When K2TeSe3 (space group P21/c) is calculated with r²SCAN+rVV10, the static permittivity ε_s in the screened Coulomb potential of a point charge is 6.6.